Calculated properties

tetragonal TiW₂Al₂ (space group P4/mbm); PBEsol; computed band gap 0.0 eV
Pd6Se (space group R-3m), +2% uniaxial strain along [1-100], other dimensions held; PBEsol (remark: doubtful: the average over energy may be far from the value at the Fermi level itself, and can even change the other way); density of states within about 0.2 eV of the Fermi level 0.800 states/eV per atom